PBEsol on r²SCAN+rVV10 geometries gives (La + P)-doped rutile TiO2 (16-f.u. cell, Ti sites substituted with 1 La and 1 P) (most stable configuration found, cell and ions fully relaxed, P1 symmetry, ideal rutile axes (a ≤ b)) (remark: not checked against measurements; the rutile cell is partly reconstructed; the rutile cell can't hold a distortion that may lower it) an average titanium Born charge along a of 5.59 e, an average Z*bb(Ti) of 5.74 e, a ⟨Z*cc⟩ of Ti of 6.56 e, an average phosphorus Born charge along a of 4.03 e, an average Z*bb(P) of 3.76 e and a ⟨Z*cc⟩ of P of 4.83 e.